formula & symmetry & system & functional & result \\
\hline
MoCrC$_{2}$ & P6$_{3}$/mmc & - & LDA & density of states within about 0.4 eV of the Fermi level 0.585 states/eV per atom \\
Ge2Si3C3 & Pm & neutral Si-on-Ge antisite (site 2 of 2), 32-atom cell & HISS & density of states within about 0.4 eV of the Fermi level 0.123 states/eV per atom \\
In$_{2}$F$_{3}$ (110) & C2/m & 8.2 Å film & r2SCAN & ionization potential 5.39 eV \\
SrZnAsF & P4/nmm & - & HSE06 & calculated band gap 1.54 eV \\